First-principles data

Ru(0001) (clean surface), C atom (bonded to 3 H and N; one of 6 alike) of intact adsorbed HfCp(NMe2)3, coverage 0.99 per nm² by r2SCAN ΔSCF on r2SCAN+rVV10 geometries (remark: not checked against measurements) -> ΔBE(C 1s) vs. C bonded to 3 H and N in HfCp(NMe2)3(g) (adsorbate-free surface work function added) -0.10 eV
clean Si(100)-p(2×2) surface with asymmetric dimers, C atom (in C5H5; bonded to H and 2 C; C-C 1.36 to 1.47 Å; one of 2 alike) of the adsorbed product of the step MgCp2 → Mg(C5H5)* + C5H5*, coverage 0.85 per nm² by PBEsol ΔSCF on r2SCAN+rVV10 geometries (remark: not checked against measurements; the product may have lower forms; less sure, as electrons probably drifted into a level that the hole pulls down) -> C 1s CLS (zero at C attached to H, 2 C and Mg in gas-phase Mg(Cp)2) -0.53 eV
hydroxylated monoclinic HfO2(-111), with 2.3 terminal OH and 2.3 bridging OH per nm², C atom (in C5CrO5; bonded to O and Cr; C-O 1.14 Å, C-Cr 1.93 Å; one of 4 alike) of the adsorbed product of the step Cr(CO)6 → Cr(CO)5* + CO, coverage 0.76 per nm² by r2SCAN ΔSCF on r2SCAN+rVV10 geometries (remark: not checked against measurements; the product may have lower forms; less sure, as electrons probably drifted into a level that the hole pulls down) -> C 1s binding energy shift relative to C bonded to O and Cr in gas-phase Cr(CO)<sub>6</sub> -1.19 eV, final-state (screening) part of the C 1s shift relative to C bonded to O and Cr in gaseous Cr(CO)<sub>6</sub> -0.98 eV
bare Ge(100), with buckled dimers (p(2×2)), C atom (in C2H5; bonded to 2 H and C, and to Ge of the surface; one of 2 alike) of the adsorbed product of the step ZnEt* → Zn* + Et* (earlier: ZnEt2 dissociates at its bond to Et), coverage 0.78 per nm² by PBEsol ΔSCF on r2SCAN+rVV10 geometries (remark: not checked against measurements; the product may have lower forms) -> ΔE<sub>B</sub>(C 1s) versus C bonded to 3 H and C in ZnEt2 vapour -1.67 eV
amorphous Al<sub>2</sub>O<sub>3</sub> with 7.2 OH groups/nm², C atom (bonded to 3 H and C; one of 3 alike) of intact adsorbed tBuCOOH, coverage 0.90 per nm² by PBEsol ΔSCF on r2SCAN+rVV10 geometries (remark: not checked against measurements; one small patch, and a learned potential made the glass; the surface is metastable, as it has a lower form) -> core-level C 1s binding-energy shift (relative to C bonded to 3 H and C in gaseous tBuCOOH, a mean over 3 such atoms) -0.28 eV
bare hexagonal La2O3(0001), C atom (bonded to O and 2 C, and to O of the surface) of intact adsorbed hexafluoroacetylacetone (enol), coverage 0.83 per nm² by r2SCAN ΔSCF on r2SCAN+rVV10 geometries (remark: not checked against measurements; a little less sure, as it converged slowly) -> C 1s BE shift from the C site in an isolated Hhfac molecule coordinated to O and 2 C (adjacent non-hydrogen atoms at 1.23, 1.43 and 1.54 Å) -1.37 eV, final-state (screening) part of the C 1s shift (relative to C bonded to O and 2 C in gaseous Hhfac, 1.23, 1.43 and 1.54 Å from its heavy neighbours) -1.12 eV
α-cristobalite SiO2(101) with 2.4 OSiMe3 and 2.4 OH per nm², C atom (in a molecule with no bond to the surface; bonded to 3 H and Hf) of intact adsorbed Hf(MeCp)2Me(OMe), coverage 0.61 per nm² by r2SCAN ΔSCF on r2SCAN+rVV10 geometries (remark: not checked against measurements; one of several forms of this termination) -> core-level C 1s binding-energy shift (relative to C bonded to 3 H and Hf in gaseous Hf(MeCp)2Me(OMe)) -0.70 eV, initial-state part of the C 1s shift (relative to C bonded to 3 H and Hf in gaseous Hf(MeCp)2Me(OMe)) -0.11 eV, final-state (screening) part of the C 1s shift (relative to C bonded to 3 H and Hf in gaseous Hf(MeCp)2Me(OMe)) -0.59 eV